Computed values

According to DFT (r2SCAN), the NaCd3O4(100) surface [Pm-3m] has a surface energy of 0.67 J/m2.
According to DFT (r2SCAN), MgSc2HfSe6 [R3] has a bulk modulus of 70 GPa.